compound, case, method, result
β-Si3N4(0001) with 6.0 F and 6.0 NH per nm², "recoil ejection of SiF from the surface, kick along the outward normal to the group SiF as a whole, which has 3 Si-N bonds to the surface and whose Si lies 1.28 Å below the highest atom, 1.50 nm² cell at 0 K, one trajectory after a recoil of 21.86 eV", r2SCAN molecular dynamics, "local moment μ(SiF) (within atomic spheres, t = 5.73 fs) 0.00 Bohr magnetons; local moment μ(SiF) (within atomic spheres, t = 11.63 fs) 0.00 Bohr magnetons; local moment μ(SiF) (within atomic spheres, t = 19.05 fs) 0.17 Bohr magnetons; local moment μ(SiF) (within atomic spheres, t = 27.44 fs) 0.22 Bohr magnetons; local moment μ(SiF) (within atomic spheres, t = 37.19 fs) 0.05 Bohr magnetons; local moment μ(SiF) (within atomic spheres, t = 52.19 fs) 0.14 Bohr magnetons"
"initially bare Si(100), with buckled dimers (p(2×2)), then modified (added F: 6.8 per nm²)", "recoil ejection of SiF from the surface, kick along the outward normal to the group SiF as a whole, which has 3 Si-Si bonds to the surface and whose Si lies 1.51 Å below the highest atom, 1.18 nm² cell at 0 K, one trajectory after a recoil of 8.498 eV", r2SCAN molecular dynamics, "local moment μ(SiF) (within atomic spheres, t = 102.99 fs) 0.15 Bohr magnetons; local moment μ(SiF) (within atomic spheres, t = 125.84 fs) 0.19 Bohr magnetons"